DFT results

r²SCAN predicts that Mn2NbPd9 in P4/mmm, No. 123 has a log-log slope of magnetic moment versus volume of 0.25 and a bulk modulus B of 174 GPa.
r²SCAN predicts that Cr2DyGe2 in I4/mmm, No. 139 (remark: 4f moments left out) has a log-log slope of magnetic moment versus volume of 0.82 and a bulk modulus B of 94.6 GPa.
r2SCAN+U gives FeTaO4 in P2/c a log-log slope of magnetic moment versus volume of 0.05 and a bulk modulus B of 209 GPa.
r²SCAN gives CrPt6V in P4/mmm, No. 123 a log-log slope of magnetic moment versus volume of 1.21 and a bulk modulus B of 247 GPa.
r²SCAN gives GaTiZnZr in I-4m2, No. 119 a log-log slope of magnetic moment versus volume of 2.03 and a bulk modulus B of 113 GPa.
r²SCAN predicts that FeMoNb4 in P4/mmm, No. 123 has a log-log slope of magnetic moment versus volume of 2.59 and a bulk modulus B of 188 GPa.
r²SCAN gives CuIr2O6 in P4_2/mnm, No. 136 a log-log slope of magnetic moment versus volume of 2.58 and a bulk modulus B of 236 GPa.
r²SCAN predicts that As4CoFe3 in Pm, No. 6 has a log-log slope of magnetic moment versus volume of 2.88 and a bulk modulus B of 92.7 GPa.
r²SCAN gives Fe3SiZr2 in P6_3/mmc, No. 194 a log-log slope of magnetic moment versus volume of 1.77 and a bulk modulus B of 145 GPa.
r²SCAN predicts that cubic C6FeK2N6Ni has a log-log slope of magnetic moment versus volume of -0.24 and a bulk modulus B of 64.8 GPa.
r²SCAN predicts that V2Fe3 in I4/mmm has a log-log slope of magnetic moment versus volume of 1.49 and a bulk modulus B of 146 GPa.
r2SCAN+U predicts that LiTiO2 in P-1 has a log-log slope of magnetic moment versus volume of 0.38 and a bulk modulus B of 113 GPa.
r²SCAN gives Bi7C12Fe8Pr21 in Fm-3m, No. 225 (remark: 4f moments left out) a log-log slope of magnetic moment versus volume of 1.58 and a bulk modulus B of 66.9 GPa.
r2SCAN+rVV10 gives BaFeP in P4/nmm, No. 129 a log-log slope of magnetic moment versus volume of 0.45 and a bulk modulus B of 30.9 GPa.
r²SCAN predicts that BiInNb6 in Pm-3, No. 200 has a log-log slope of magnetic moment versus volume of 4.80 and a bulk modulus B of 163 GPa.